When a Zn<sub>i</sub> center in gallium nitride (neutral) is calculated with DFT (r2SCAN), the minimum principal value of the onsite force-constant tensor Φ<sub>ii</sub> of the zinc atom is 10.4 eV/Å², the Zn self-force constant in the principal direction of intermediate stiffness is 11.3 eV/Å² and the largest eigenvalue of the on-site force-constant matrix of Zn is 21.2 eV/Å².
We ran hybrid DFT (HSE06) on a Zn<sub>Si</sub> center in 4H-silicon carbide (4H polytype, hexagonal (h) Si site, charge -1, 1 unpaired electron) (remark: its small supercell probably lowers the symmetry; rough, as its electronic state depends on the k-points) and found that its minimum principal value of the onsite force-constant tensor Φ<sub>ii</sub> of the zinc atom is 8.1 eV/Å², its Zn self-force constant in the principal direction of intermediate stiffness is 13.7 eV/Å² and its largest eigenvalue of the on-site force-constant matrix of Zn is 14.4 eV/Å².
We ran hybrid DFT (HSE06) on a Zn<sub>i</sub> center in α-gallium oxide (charge +2) and found that its minimum principal value of the onsite force-constant tensor Φ<sub>ii</sub> of the zinc atom is 11.8 eV/Å², its Zn self-force constant in the principal direction of intermediate stiffness is 11.8 eV/Å² and its largest eigenvalue of the on-site force-constant matrix of Zn is 23.4 eV/Å².